Relaxed structures from a DFT study of these cases:
- an O vacancy with added 2 H near the interface of SiO2 on Si(001) (model 3)
- an O vacancy near the interface of SiO2 on Si(001) (model 3)

They can include metastable forms and reference structures, such as a clean host or a free molecule. Learned potentials proposed many of the starting structures, and made any amorphous part.

A periodic cell (H8O68Si133, charge +1, net moment 1 μB), relaxed in r2SCAN:
209
Lattice="10.8886 0 0 0 10.8886 0 0.5359 0.1607 30.0152" pbc="T T T"
O 2.807 8.198 0.144
O 8.314 2.71 0.236
Si 4.393 4.111 0.624
Si 1.653 7.107 0.596
Si 3.927 9.32 0.612
Si 1.278 1.294 0.709
Si 9.133 9.103 0.735
Si 7.244 1.568 0.762
Si 9.428 3.78 0.821
Si 7.443 7.383 0.757
Si 2.812 5.416 1.839
Si 5.569 8.215 1.933
Si 2.825 0.041 1.957
Si 5.669 2.775 2.047
Si 8.315 5.524 1.956
Si 0.084 8.212 1.959
Si 8.293 10.849 2.088
Si 10.925 2.626 2.169
Si 4.219 1.391 3.318
Si 1.479 4.095 3.312
Si 4.213 6.769 3.254
Si 1.449 9.575 3.335
Si 6.975 4.17 3.389
Si 9.705 6.795 3.365
Si 6.832 9.572 3.4
Si 9.622 1.273 3.511
Si 2.842 8.159 4.626
Si 2.845 2.743 4.68
Si 0.151 5.439 4.727
Si 5.548 5.474 4.714
Si 8.27 8.171 4.679
Si 5.522 0.046 4.756
Si 8.282 2.743 4.751
Si 0.138 10.853 4.807
Si 1.494 1.383 6.084
Si 6.903 1.398 6.102
Si 4.195 4.098 6.064
Si 9.669 4.083 6.091
Si 1.505 6.822 6.055
Si 6.92 6.83 6.074
Si 4.163 9.523 6.055
Si 9.62 9.499 6.098
Si 5.543 2.751 7.445
Si 8.284 5.449 7.422
Si 2.845 5.461 7.432
Si 11.004 8.15 7.429
Si 5.548 8.192 7.428
Si 2.827 10.89 7.434
Si 8.274 10.9 7.438
Si 11.015 2.723 7.456
Si 4.187 1.374 8.783
Si 9.637 1.363 8.814
Si 1.49 4.09 8.799
Si 6.919 4.102 8.797
Si 4.202 6.821 8.803
Si 9.65 6.794 8.791
Si 1.457 9.53 8.791
Si 6.901 9.555 8.801
Si 8.267 8.157 10.122
Si 2.853 2.733 10.161
Si 8.259 2.729 10.165
Si 11.009 5.433 10.152
Si 5.569 5.461 10.163
Si 2.828 8.186 10.155
Si 5.54 10.934 10.154
Si 10.997 10.879 10.167
Si 1.496 1.359 11.505
Si 4.227 4.089 11.533
Si 9.63 4.089 11.51
Si 1.487 6.789 11.508
Si 6.923 6.821 11.529
Si 9.602 9.508 11.491
Si 4.189 9.572 11.506
Si 6.868 1.404 11.551
Si 10.989 2.698 12.821
Si 10.947 8.107 12.822
Si 5.562 8.225 12.847
Si 8.197 10.849 12.827
Si 8.268 5.438 12.894
Si 2.893 5.46 12.881
Si 2.849 10.914 12.909
Si 5.552 2.786 12.993
Si 9.573 1.318 14.098
Si 1.463 4.086 14.147
Si 1.435 9.459 14.111
Si 4.253 6.882 14.237
Si 9.606 6.794 14.263
Si 6.875 9.54 14.29
Si 4.231 1.35 14.356
Si 6.954 4.154 14.382
Si 10.944 10.806 15.383
Si 11 5.396 15.533
Si 2.796 8.197 15.521
Si 8.352 2.664 15.592
Si 2.834 2.81 15.577
Si 8.297 8.203 15.623
Si 5.804 5.826 15.686
H 3.908 3.942 15.795
Si 5.589 10.909 15.761
O 1.109 1.008 16.067
Si 10.083 3.676 16.812
Si 1.635 6.614 16.791
Si 3.989 9.615 16.926
Si 9.511 9.718 16.882
Si 7.342 1.093 17.034
Si 4.44 4.692 17.147
O 2.354 2.743 17.18
H 2.755 5.574 17.159
Si 0.834 2.086 17.268
Si 6.975 7.164 17.282
O 8.428 10.824 17.415
H 3.075 10.531 17.668
O 5.33 3.506 17.795
H 9.731 4.087 18.18
O 1.099 7.138 18.239
O 10.079 8.957 18.214
Si 5.399 8.531 18.398
O 7.082 1.82 18.482
O 0.389 1.237 18.561
Si 6.488 3.255 18.913
O 7.594 4.442 18.922
O 9.579 6.429 18.992
Si 10.655 7.651 18.992
Si 8.005 6.014 19.162
O 6.009 9.821 19.229
O 4.79 7.496 19.529
Si 10.945 1.23 20.153
O 5.779 3.2 20.338
O 9.353 1.154 20.486
O 11.085 8.116 20.473
O 4.702 0.814 20.709
O 0.658 2.611 20.698
O 7.708 6.32 20.733
Si 5.671 10.411 20.711
O 0.73 10.765 20.748
O 3.239 2.951 21
Si 4.566 7.673 21.142
Si 4.71 2.354 21.215
O 1.596 4.971 21.403
Si 10.964 9.432 21.413
O 7.058 10.88 21.362
O 3.04 7.264 21.472
O 4.912 9.217 21.511
Si 8.617 0.237 21.622
Si 1.779 3.353 21.589
O 9.378 9.696 21.636
O 5.519 6.699 21.993
Si 7.008 6.111 22.192
Si 2.339 6.078 22.326
O 6.979 4.547 22.628
O 5.226 2.516 22.737
O 0.81 9.174 22.815
O 8.769 0.957 23.049
O 1.533 2.831 23.089
O 3.486 5.246 23.107
O 1.359 6.699 23.438
O 7.718 6.96 23.368
Si 6.208 3.487 23.596
H 1.966 3.251 23.842
Si 0.674 8.059 23.979
O 10.024 7.733 24.248
O 7.215 2.546 24.431
Si 8.103 1.194 24.499
O 5.334 4.337 24.658
Si 3.922 5.112 24.652
Si 8.59 7.209 24.712
O 7.198 10.786 24.903
O 2.739 4.207 25.302
O 4.054 6.566 25.326
O 1.352 8.598 25.32
O 9.324 1.425 25.528
O 8.723 5.8 25.514
O 7.966 8.357 25.676
O 5.447 8.819 25.71
Si 6.89 9.547 25.916
H 2.827 10.588 25.853
O 0.756 2.689 26.154
Si 4.552 7.656 26.422
Si 2.152 9.432 26.453
Si 10.159 2.229 26.647
Si 2.034 3.564 26.611
O 9.354 3.6 26.988
Si 8.97 5.18 26.992
O 3.262 8.396 27.064
O 3.122 2.611 27.324
O 5.292 4.151 27.415
O 6.932 10.181 27.413
O 5.41 6.831 27.53
O 1.637 4.78 27.588
O 1.113 9.962 27.576
O 5.379 1.444 27.729
O 10.187 6.025 27.682
O 7.607 5.356 27.834
O 10.359 1.188 27.88
Si 4.571 2.814 28.006
Si 6.024 5.44 28.099
Si 6.152 0.226 28.481
Si 0.579 5.527 28.55
Si 11.023 10.766 28.581
O 9.909 9.739 29.174
O 1.371 6.73 29.283
H 7.69 7.309 29.339
O 5.093 10.186 29.287
O 7.209 0.919 29.481
O 4.411 3.106 29.594
O 10.908 4.449 29.608
H 2.331 2.387 29.72
O 5.76 5.354 29.704
O 0.936 0.336 29.905

A periodic cell (H8O68Si133, charge +2), relaxed in r2SCAN:
209
Lattice="10.8886 0 0 0 10.8886 0 0.5359 0.1607 30.0152" pbc="T T T"
O 2.815 8.191 0.144
O 8.323 2.705 0.234
Si 4.401 4.106 0.62
Si 1.66 7.1 0.59
Si 3.937 9.312 0.609
Si 1.29 1.281 0.702
Si 9.141 9.096 0.73
Si 7.253 1.562 0.756
Si 9.44 3.773 0.812
Si 7.453 7.374 0.751
Si 2.82 5.41 1.836
Si 8.327 5.518 1.95
Si 5.58 8.206 1.927
Si 2.838 0.034 1.954
Si 5.679 2.771 2.043
Si 0.093 8.208 1.955
Si 8.303 10.844 2.082
Si 0.049 2.618 2.161
Si 4.223 6.762 3.247
Si 4.231 1.385 3.313
Si 1.489 4.086 3.306
Si 1.461 9.569 3.33
Si 6.987 4.165 3.383
Si 9.716 6.789 3.36
Si 6.842 9.564 3.392
Si 9.634 1.267 3.503
Si 2.854 8.153 4.62
Si 5.533 0.039 4.749
Si 2.854 2.735 4.674
Si 8.294 2.738 4.743
Si 0.162 5.432 4.721
Si 5.56 5.469 4.708
Si 8.28 8.166 4.672
Si 0.149 10.849 4.801
Si 1.52 6.813 6.047
Si 4.176 9.516 6.048
Si 1.504 1.377 6.082
Si 6.916 1.392 6.092
Si 4.206 4.091 6.053
Si 9.68 4.077 6.085
Si 6.932 6.825 6.068
Si 9.632 9.495 6.089
Si 5.555 2.745 7.431
Si 8.297 5.444 7.416
Si 2.859 5.451 7.425
Si 11.017 8.144 7.414
Si 5.56 8.186 7.425
Si 2.84 10.88 7.429
Si 8.287 10.897 7.43
Si 0.137 2.72 7.455
Si 4.202 1.368 8.77
Si 9.643 1.361 8.812
Si 1.501 4.087 8.797
Si 6.927 4.094 8.785
Si 4.218 6.809 8.797
Si 9.666 6.792 8.779
Si 1.47 9.515 8.782
Si 6.916 9.552 8.794
Si 2.868 2.722 10.15
Si 11.022 5.44 10.149
Si 2.837 8.164 10.149
Si 8.287 8.155 10.111
Si 5.554 10.932 10.145
Si 8.259 2.729 10.161
Si 5.587 5.451 10.162
Si 11.009 10.868 10.152
Si 1.507 1.344 11.486
Si 4.234 4.081 11.524
Si 9.634 4.101 11.494
Si 1.498 6.782 11.527
Si 6.952 6.816 11.518
Si 9.618 9.506 11.485
Si 4.206 9.553 11.48
Si 6.868 1.406 11.553
Si 10.999 2.704 12.776
Si 10.964 8.117 12.839
Si 5.587 8.218 12.82
Si 8.211 10.849 12.813
Si 2.9 5.432 12.893
Si 8.301 5.455 12.908
Si 2.863 10.883 12.883
Si 5.538 2.784 12.999
Si 9.594 1.338 14.061
Si 1.484 4.024 14.15
Si 1.448 9.467 14.143
Si 4.288 6.864 14.203
Si 4.219 1.31 14.338
Si 9.642 6.82 14.305
Si 6.9 9.528 14.263
Si 6.962 4.161 14.359
Si 10.979 10.887 15.383
Si 8.364 2.674 15.548
Si 11.027 5.335 15.546
Si 2.871 8.196 15.519
Si 2.579 2.488 15.587
Si 5.85 5.852 15.678
Si 8.338 8.271 15.653
Si 5.6 10.883 15.712
H 3.911 3.651 15.791
O 1.161 1.219 16.002
Si 1.606 6.671 16.745
Si 10.013 3.704 16.866
Si 4.353 4.646 16.865
Si 4.003 9.644 16.935
Si 9.512 9.843 16.931
Si 7.286 1.151 16.965
O 2.307 2.797 17.239
H 3.006 5.469 17.153
Si 6.972 7.231 17.287
Si 0.783 2.168 17.373
O 8.407 10.94 17.463
H 3.045 10.582 17.592
O 4.953 3.892 18.138
H 9.611 4.133 18.21
O 1.081 7.159 18.189
O 10.095 9.022 18.222
O 6.789 2.008 18.26
Si 5.388 8.568 18.425
O 0.363 1.158 18.541
Si 6.306 3.399 18.925
O 7.474 4.525 18.874
O 9.555 6.474 18.954
Si 10.638 7.686 18.984
Si 7.973 6.068 19.166
O 5.999 9.849 19.254
O 4.778 7.51 19.525
Si 10.955 1.204 20.16
O 5.838 3.144 20.418
O 9.366 1.149 20.498
O 11.1 8.118 20.457
O 0.707 2.602 20.613
O 4.692 0.794 20.779
O 7.738 6.323 20.75
Si 5.675 10.405 20.758
O 0.75 10.753 20.759
O 3.266 2.95 21.022
Si 4.569 7.655 21.151
Si 4.724 2.337 21.278
O 1.606 4.961 21.383
Si 10.98 9.421 21.428
O 7.074 10.875 21.376
O 3.042 7.249 21.472
O 4.937 9.188 21.538
Si 8.632 0.233 21.646
Si 1.789 3.345 21.567
O 9.394 9.692 21.637
O 5.523 6.656 21.964
Si 7.018 6.097 22.206
Si 2.344 6.058 22.329
O 6.998 4.534 22.639
O 5.227 2.507 22.798
O 0.827 9.148 22.819
O 1.484 2.808 23.049
O 8.786 0.956 23.065
O 3.491 5.226 23.105
O 1.356 6.673 23.434
O 7.701 6.963 23.38
Si 6.227 3.489 23.63
H 1.911 3.199 23.821
Si 0.676 8.031 23.987
O 10.021 7.716 24.228
Si 8.116 1.187 24.519
O 7.239 2.549 24.456
O 5.355 4.361 24.672
Si 3.925 5.105 24.656
Si 8.59 7.202 24.719
O 7.203 10.779 24.9
O 2.749 4.184 25.294
O 4.04 6.565 25.32
O 1.347 8.564 25.331
O 9.336 1.403 25.548
O 8.725 5.792 25.514
O 7.98 8.356 25.681
O 5.456 8.806 25.701
H 2.813 10.57 25.823
Si 6.895 9.54 25.917
O 0.764 2.68 26.148
Si 4.554 7.65 26.417
Si 2.152 9.42 26.448
Si 2.04 3.555 26.608
Si 10.17 2.223 26.657
O 9.363 3.594 26.989
Si 8.975 5.172 26.994
O 3.271 8.398 27.063
O 3.123 2.604 27.331
O 5.293 4.141 27.415
O 6.935 10.175 27.411
O 5.413 6.82 27.52
O 1.641 4.779 27.574
O 1.118 9.958 27.571
O 5.381 1.436 27.729
O 10.189 6.021 27.683
O 7.61 5.346 27.834
O 10.377 1.193 27.897
Si 4.573 2.806 28.008
Si 6.026 5.432 28.095
Si 6.157 0.221 28.479
Si 0.586 5.523 28.542
Si 11.034 10.759 28.583
O 9.916 9.733 29.172
O 1.38 6.724 29.279
H 7.7 7.298 29.334
O 5.101 10.18 29.287
O 7.216 0.913 29.478
O 4.417 3.097 29.598
O 10.921 4.442 29.603
H 2.337 2.372 29.709
O 5.762 5.351 29.702
O 0.95 0.314 29.913

A periodic cell (H8O68Si133), relaxed in r2SCAN:
209
Lattice="10.8886 0 0 0 10.8886 0 0.5359 0.1607 30.0152" pbc="T T T"
O 2.802 8.202 0.144
O 8.31 2.713 0.236
Si 4.39 4.114 0.626
Si 1.65 7.109 0.6
Si 3.921 9.326 0.618
Si 1.276 1.298 0.711
Si 9.131 9.108 0.736
Si 7.239 1.572 0.767
Si 9.424 3.783 0.823
Si 7.44 7.389 0.759
Si 2.809 5.419 1.842
Si 5.565 8.22 1.936
Si 2.819 0.044 1.963
Si 8.311 5.528 1.956
Si 0.08 8.215 1.961
Si 5.664 2.778 2.051
Si 8.289 10.853 2.09
Si 10.919 2.627 2.171
Si 4.215 1.395 3.324
Si 1.475 4.097 3.316
Si 4.209 6.773 3.257
Si 1.443 9.577 3.34
Si 6.971 4.174 3.392
Si 9.7 6.798 3.368
Si 6.828 9.575 3.404
Si 9.617 1.276 3.515
Si 2.837 8.163 4.631
Si 2.841 2.747 4.686
Si 0.146 5.442 4.73
Si 5.545 5.479 4.717
Si 8.265 8.174 4.684
Si 5.518 0.05 4.761
Si 8.277 2.747 4.755
Si 0.132 10.855 4.811
Si 1.489 1.385 6.088
Si 6.898 1.402 6.108
Si 4.192 4.104 6.07
Si 9.664 4.086 6.096
Si 1.499 6.826 6.059
Si 6.915 6.833 6.079
Si 4.158 9.527 6.06
Si 9.616 9.502 6.103
Si 2.839 5.466 7.437
Si 8.28 5.45 7.428
Si 5.542 8.194 7.433
Si 11 8.154 7.436
Si 2.823 10.895 7.44
Si 8.27 10.902 7.444
Si 11.01 2.724 7.46
Si 5.541 2.758 7.452
Si 4.182 1.382 8.788
Si 9.632 1.366 8.82
Si 1.485 4.092 8.801
Si 6.918 4.104 8.809
Si 4.194 6.827 8.81
Si 9.645 6.796 8.796
Si 1.452 9.535 8.798
Si 6.895 9.558 8.806
Si 8.259 8.158 10.126
Si 2.849 2.741 10.167
Si 8.259 2.728 10.179
Si 11.002 5.431 10.155
Si 5.56 5.465 10.167
Si 2.824 8.195 10.166
Si 5.535 10.941 10.157
Si 10.993 10.886 10.176
Si 1.494 1.369 11.515
Si 4.225 4.092 11.543
Si 9.633 4.089 11.525
Si 1.483 6.784 11.506
Si 6.911 6.824 11.533
Si 9.595 9.509 11.492
Si 4.185 9.588 11.516
Si 6.861 1.403 11.562
Si 11.004 2.709 12.848
Si 10.937 8.099 12.812
Si 8.191 10.844 12.837
Si 8.24 5.42 12.891
Si 2.895 5.473 12.887
Si 5.55 8.231 12.851
Si 2.85 10.935 12.922
Si 5.549 2.786 13.004
Si 9.565 1.324 14.103
Si 1.432 9.457 14.087
Si 1.492 4.097 14.177
Si 9.577 6.782 14.236
Si 4.257 6.889 14.245
Si 6.864 9.536 14.305
Si 4.211 1.386 14.388
Si 6.917 4.173 14.4
Si 10.911 10.762 15.36
Si 10.983 5.418 15.501
Si 2.782 8.203 15.503
Si 8.326 2.665 15.588
Si 8.256 8.144 15.625
Si 2.92 2.922 15.655
Si 5.678 5.744 15.732
Si 5.581 10.923 15.77
H 3.962 4.007 15.945
O 1.076 0.905 16.099
Si 10.094 3.666 16.758
Si 1.63 6.607 16.764
Si 9.489 9.657 16.846
Si 4.002 9.592 16.922
Si 7.358 1.078 17.052
H 2.659 5.566 17.082
Si 0.813 2.041 17.23
O 2.329 2.675 17.195
Si 6.954 7.069 17.275
O 8.424 10.777 17.375
Si 4.497 4.682 17.481
O 5.708 3.533 17.617
H 3.107 10.493 17.706
H 9.774 4.086 18.131
O 1.112 7.143 18.223
O 10.079 8.947 18.2
Si 5.423 8.494 18.385
O 7.194 1.748 18.549
O 0.331 1.255 18.555
Si 6.628 3.221 18.902
O 9.605 6.431 19.019
Si 10.676 7.652 18.975
O 7.761 4.372 19.093
Si 8.044 5.982 19.184
O 6.032 9.79 19.222
O 4.782 7.505 19.541
Si 10.922 1.247 20.143
O 5.739 3.205 20.236
O 9.338 1.165 20.507
O 11.115 8.131 20.455
O 4.707 0.811 20.658
O 0.636 2.624 20.698
O 7.703 6.382 20.735
Si 5.673 10.405 20.684
O 0.719 10.787 20.746
O 3.224 2.935 20.993
Si 4.71 2.357 21.145
Si 4.558 7.688 21.14
O 1.593 4.977 21.392
Si 10.965 9.442 21.39
O 7.047 10.876 21.372
O 3.033 7.284 21.486
O 4.904 9.233 21.511
Si 8.609 0.222 21.617
Si 1.77 3.358 21.571
O 9.373 9.683 21.609
O 5.507 6.719 22.012
Si 7.001 6.139 22.179
Si 2.329 6.086 22.313
O 6.98 4.568 22.602
O 5.25 2.521 22.665
O 0.796 9.186 22.805
O 8.777 0.912 23.061
O 1.522 2.85 23.081
O 3.471 5.251 23.102
O 1.342 6.702 23.428
O 7.706 6.969 23.378
Si 6.209 3.489 23.546
H 1.974 3.268 23.821
Si 0.666 8.067 23.962
O 10.019 7.747 24.256
O 7.215 2.549 24.387
Si 8.095 1.193 24.489
O 5.326 4.314 24.625
Si 3.925 5.107 24.636
Si 8.584 7.22 24.712
O 7.178 10.8 24.919
O 2.742 4.211 25.303
O 4.072 6.555 25.323
O 1.353 8.604 25.303
O 9.307 1.438 25.53
O 8.723 5.813 25.519
O 7.961 8.367 25.682
O 5.439 8.823 25.717
Si 6.882 9.554 25.922
H 2.834 10.584 25.857
O 0.753 2.692 26.15
Si 4.549 7.651 26.419
Si 2.148 9.428 26.443
Si 10.153 2.236 26.642
Si 2.03 3.569 26.605
O 9.356 3.61 26.991
Si 8.969 5.189 26.994
O 3.251 8.384 27.056
O 3.116 2.616 27.325
O 5.289 4.154 27.41
O 6.923 10.179 27.423
O 5.407 6.834 27.535
O 1.628 4.783 27.583
O 1.107 9.96 27.566
O 5.373 1.447 27.727
O 10.182 6.034 27.69
O 7.604 5.358 27.835
O 10.357 1.191 27.872
Si 4.567 2.819 28.003
Si 6.02 5.442 28.1
Si 6.144 0.231 28.486
Si 0.575 5.529 28.553
Si 11.023 10.769 28.574
O 9.91 9.746 29.174
O 1.372 6.729 29.285
H 7.685 7.316 29.34
O 5.081 10.196 29.291
O 7.202 0.926 29.482
O 4.41 3.111 29.591
O 10.905 4.448 29.607
H 2.332 2.399 29.73
O 5.757 5.355 29.704
O 0.945 0.343 29.89

A periodic cell (H8O68Si133, charge +2), relaxed in r2SCAN:
209
Lattice="10.8886 0 0 0 10.8886 0 0.5359 0.1607 30.0152" pbc="T T T"
O 2.811 8.198 0.145
O 8.32 2.714 0.24
Si 4.398 4.112 0.637
Si 1.656 7.107 0.596
Si 3.931 9.32 0.62
Si 1.289 1.294 0.717
Si 9.137 9.107 0.747
Si 7.249 1.572 0.768
Si 9.437 3.784 0.818
Si 7.452 7.385 0.769
Si 2.817 5.42 1.847
Si 5.577 8.218 1.942
Si 2.834 0.042 1.969
Si 8.329 5.527 1.965
Si 0.092 8.215 1.965
Si 5.678 2.778 2.057
Si 8.299 10.855 2.096
Si 0.046 2.631 2.171
Si 4.23 1.394 3.33
Si 1.489 4.097 3.322
Si 4.221 6.771 3.262
Si 1.458 9.575 3.345
Si 6.987 4.173 3.398
Si 9.718 6.799 3.377
Si 6.841 9.575 3.409
Si 9.632 1.279 3.515
Si 2.855 8.162 4.637
Si 2.858 2.749 4.693
Si 0.166 5.444 4.74
Si 5.56 5.479 4.723
Si 8.282 8.178 4.69
Si 5.535 0.051 4.768
Si 8.295 2.748 4.76
Si 0.147 10.858 4.814
Si 1.506 1.386 6.093
Si 6.919 1.402 6.114
Si 4.211 4.105 6.08
Si 9.684 4.086 6.101
Si 1.524 6.825 6.071
Si 6.933 6.834 6.083
Si 4.178 9.527 6.064
Si 9.633 9.507 6.111
Si 8.3 5.454 7.43
Si 0.134 8.158 7.439
Si 5.563 8.197 7.439
Si 2.842 10.894 7.442
Si 0.143 2.727 7.468
Si 5.564 2.756 7.458
Si 2.866 5.468 7.457
Si 8.29 10.909 7.458
Si 4.204 1.378 8.79
Si 9.656 1.374 8.835
Si 1.507 4.09 8.816
Si 6.943 4.107 8.811
Si 4.226 6.835 8.83
Si 9.671 6.796 8.796
Si 1.476 9.536 8.804
Si 6.914 9.559 8.815
Si 8.292 8.161 10.125
Si 2.877 2.732 10.175
Si 8.288 2.749 10.191
Si 11.025 5.438 10.165
Si 5.6 5.467 10.181
Si 2.843 8.2 10.183
Si 5.549 10.938 10.167
Si 11.022 10.889 10.184
Si 1.525 1.362 11.531
Si 6.881 1.414 11.547
Si 4.246 4.1 11.542
Si 1.503 6.787 11.524
Si 6.973 6.817 11.545
Si 9.629 9.505 11.493
Si 4.19 9.597 11.544
Si 9.665 4.108 11.553
Si 10.966 8.103 12.839
Si 5.587 8.22 12.823
Si 8.223 10.859 12.801
Si 11.05 2.724 12.85
Si 2.903 5.455 12.902
Si 5.57 2.797 12.991
Si 8.325 5.467 12.96
Si 2.858 10.94 12.981
Si 9.613 1.325 14.059
Si 1.534 4.072 14.236
Si 4.291 6.875 14.226
Si 1.43 9.439 14.154
Si 6.891 9.542 14.235
Si 4.216 1.453 14.4
Si 6.972 4.153 14.382
Si 9.675 6.826 14.36
Si 10.914 10.803 15.386
Si 8.409 2.674 15.539
Si 2.837 8.179 15.546
Si 11.09 5.402 15.647
Si 8.273 8.248 15.64
Si 5.782 5.764 15.73
Si 5.596 10.916 15.655
Si 3.007 3.006 15.771
O 1.099 0.938 16.106
Si 10.109 3.644 16.842
Si 4.003 4.827 16.794
Si 1.992 6.392 16.814
Si 7.282 1.139 16.898
Si 4.007 9.679 16.885
Si 9.438 9.801 16.892
Si 0.836 2.021 17.28
O 2.355 2.65 17.314
Si 6.916 7.215 17.26
O 8.366 10.921 17.505
H 3.08 10.594 17.609
O 6.593 2.08 18.083
O 10.179 8.931 18.118
H 9.679 4.001 18.21
O 4.707 4.081 18.341
O 1.271 7.015 18.43
Si 5.358 8.587 18.378
O 11.214 1.183 18.567
O 7.406 4.544 18.781
Si 6.269 3.421 18.878
H 4.008 3.73 18.939
O 9.581 6.421 18.908
Si 10.613 7.655 18.985
Si 7.961 6.077 19.101
H 1.929 7.129 19.144
O 5.992 9.821 19.273
O 4.652 7.553 19.471
Si 10.931 1.21 20.157
O 5.86 3.086 20.369
O 11.082 8.109 20.447
O 9.341 1.158 20.518
O 0.707 2.575 20.682
O 7.763 6.285 20.703
O 4.655 0.77 20.79
O 3.311 3.012 20.823
Si 5.653 10.383 20.763
O 0.715 10.744 20.76
Si 4.536 7.651 21.104
Si 4.72 2.319 21.242
O 1.617 4.934 21.404
O 3.003 7.215 21.417
Si 10.943 9.422 21.426
O 7.039 10.887 21.392
Si 1.851 3.319 21.534
O 4.907 9.168 21.545
Si 8.606 0.225 21.646
O 9.351 9.669 21.601
O 5.515 6.629 21.855
Si 7.009 6.084 22.151
Si 2.337 6.049 22.348
O 6.969 4.523 22.588
O 5.159 2.55 22.765
O 0.793 9.135 22.811
O 1.773 2.717 23.015
O 8.792 0.909 23.079
O 3.508 5.258 23.117
O 7.66 6.946 23.345
O 1.34 6.675 23.43
Si 6.203 3.495 23.6
H 2.13 3.166 23.793
Si 0.636 8.025 23.987
O 9.979 7.699 24.184
O 7.212 2.531 24.391
Si 8.098 1.178 24.518
O 5.361 4.369 24.662
Si 3.93 5.113 24.676
Si 8.548 7.195 24.694
O 7.172 10.785 24.905
O 2.751 4.177 25.285
O 4.036 6.569 25.338
O 1.293 8.554 25.334
O 9.307 1.426 25.548
O 8.697 5.795 25.5
O 7.943 8.357 25.646
O 5.425 8.82 25.723
H 2.777 10.55 25.79
Si 6.87 9.547 25.926
O 0.747 2.69 26.143
Si 4.531 7.66 26.441
Si 2.112 9.418 26.444
Si 2.027 3.561 26.609
Si 10.152 2.238 26.661
O 9.345 3.611 26.981
Si 8.959 5.189 26.99
O 3.229 8.396 27.06
O 3.112 2.617 27.334
O 5.277 4.157 27.415
O 6.928 10.183 27.416
O 5.389 6.834 27.543
O 1.625 4.797 27.555
O 1.088 9.975 27.56
O 5.374 1.446 27.73
O 10.18 6.036 27.667
O 7.594 5.369 27.823
O 10.357 1.206 27.895
Si 4.565 2.817 28.016
Si 6.012 5.443 28.108
Si 6.149 0.232 28.491
Si 0.574 5.535 28.54
Si 11.019 10.776 28.591
O 9.908 9.751 29.185
O 1.374 6.729 29.279
O 5.095 10.187 29.292
H 7.7 7.307 29.351
O 7.211 0.928 29.482
O 4.417 3.108 29.603
O 10.902 4.449 29.588
H 2.342 2.392 29.732
O 5.762 5.353 29.711
O 0.955 0.338 29.901
